First-principles data

With r²SCAN, quasi-harmonic to first order, we obtain for MgNiAl2 in Cmcm, #63 a mean linear thermal expansion at 300 K by r2SCAN of 13.3 10⁻⁶/K, a mean linear thermal expansion from 300 to 1000 K by r2SCAN of 14.4 10⁻⁶/K, a mean Grüneisen parameter at 300 K by r2SCAN of 1.51 and a thermal pressure coefficient at 300 K by r2SCAN of 3.64 MPa/K. Calculations on NaTlZn3O4 in P2_1/c, #14 with r²SCAN yield a density of 6.14 g/cm³ and an energy above competing phases of 80 meV/atom.